First-principles data

Fe5Ni3Ir3Ga in C2 by PBEsol+DMFT => highest long-lived on-site d-electron moment in the paramagnetic (PM) phase 1.960 μ_B, largest instantaneous d-shell moment m_inst 2.443 μ_B
AuGeP2 in I-42d by PBEsol => lowest q = 0 optical phonon frequency ν_opt (minus sign if imaginary) 50.48 cm^-1
In3Se2S2 in C2/m, (010) face, 7.7 Å thick layer by HSE06 => electron affinity (EA) 3.64 eV
MgTl2SiTe4 in I-42m, (100) face, 12.5 Å thick layer by HISS => IP 6.14 eV
SrLaPd2As2 in P-3m1, (11-20) face, 8.6 Å thick layer by r2SCAN => calculated energy band gap 0.00 eV
Mg2LaAg in F-43m, Zn on the Mg site (Zn_Mg) (next to 4 Ag and 4 Mg), 1 of 16 replaced by PBEsol => substitution energy 0.31 eV
CrPd8 in I4/mmm by PBEsol (remark: not the ground state) => lattice parameter a 8.189 Å, unit-cell edge length c 3.844 Å, D_calc 11.64 g cm⁻³, ⟨dNN⟩ 2.691 Å, shortest interatomic distance 2.680 Å
Ti5AlSb2 in I4/mcm, (101) face, 4.6 Å thick layer by r2SCAN => electron work function 4.00 eV
YTaN2O in Pmc21 by r2SCAN (remark: doubtful) => me* 1.04 m_0
SrB2C2 in P4/mbm, (100) surface, 13.5 Å film by r2SCAN => electron affinity (EA) 3.98 eV
MnCoPt2Ni2 in P2/m, (001) face, 12.7 Å thick layer by r2SCAN => electron work function 4.85 eV
NbW3Mo2 in Imma, (110) face, 8.1 Å thick layer by HSE06 => electron work function 3.97 eV
BaTi2Nb2O6 in Cmmm, N substituting for O (6-fold site), 1 in 18 by HSE06 => calculated HOMO-LUMO energy gap ΔEHL 0.000 eV
MgZn2Al2 in I4/mmm, Ni on the Zn site (Ni_Zn), 1 of 10 replaced by r2SCAN => DOS within ~0.4 eV of EF 0.322 states/eV per atom
BSi2As in I-42d, (110) face, 7.2 Å thick layer by PBEsol => γ_surf 1.63 J/m^2
BaCu2Te2 in Pnma by PBEsol => heat of formation -0.71 eV per atom
VSnS4 in Imma, neutral vacant vanadium site (Va_V), 36-atom simulation cell by HSE06 => total spin moment ms of the cell 1 μ_B, maximum local spin moment 1.012 μ_B
TaMo7N8 in Cm, neutral vacant Mo site (Va_Mo) (site 4 of 5), 32-atom simulation cell by PBEsol => avg. 1NN radial relaxation around the defect (+ outward, − inward) 0.004 Å, maximum host-atom displacement 0.113 Å
CoRuP2 in P21/m, (001) face, 17.3 Å thick layer by r²SCAN+rVV10 => DOS within ~0.2 eV of EF 0.413 states/eV per atom
Sc2Mn3Zn4 in Fmmm by HSE06 => DOS within ~0.4 eV of EF 0.417 states/eV per atom
Ba4AgIn in P4/mmm by PET-OMat-S (machine-learned potential) => heat of formation -0.25 eV per atom
CaPtZn3, (110)-oriented film, ~10 Å slab cut parallel to the {112} planes of the tetragonal parent structure by r2SCAN => DOS within ~0.2 eV of EF 0.372 states/eV per atom
CsNaCd2Sb2 in P-3m1, (11-20) face, 9.7 Å thick layer by r²SCAN+D3(BJ)-ATM => electron affinity (EA) 2.69 eV
Nb3MoRu in Cmcm, (001) face, 9.0 Å thick layer by PBEsol => DOS within ~0.2 eV of EF 0.792 states/eV per atom
chalcopyrite AgGaS2, Bi on the Ag site (Bi_Ag), 12.5% Bi-doped by r2SCAN (remark: doubtful: the result may have an error that comes from the set-up or the analysis) => ⟨dNN⟩ (dopant site, 4-fold coordination) 2.783 Å
YMnCrSi2 in I-4m2, neutral Y on the Cr site (Y_Cr), 25-atom simulation cell by r2SCAN => avg. 1NN radial relaxation around the defect (+ outward, − inward) 0.182 Å, maximum host-atom displacement 0.184 Å
Ca5Mg in P-6m2 by r²SCAN+D3(BJ)-ATM => mean atomic volume 39.3 Å^3/atom
YMoN3 in P21/m by r2SCAN => mean atomic volume 15.4 Å^3/atom
Au4Cu in I4/mmm, (001) face, 9.7 Å thick layer by PBEsol => DOS within ~0.2 eV of EF 0.269 states/eV per atom
AgRhF4 in Cmmm, Pd on the Rh site (Pd_Rh), 25% Pd-doped by HLE17 => calculated HOMO-LUMO energy gap ΔEHL 0.000 eV
ZrCo3B2 in R-3m, Hf on the Zr site (Hf_Zr) (site 1 of 2), 1 of 6 replaced by r2SCAN => substitution energy -0.12 eV
Rb2CaZn2S4 in C2/m, (010) face, 7.9 Å thick layer by PET-OMat-S (machine-learned potential) => γ_surf 0.48 J/m^2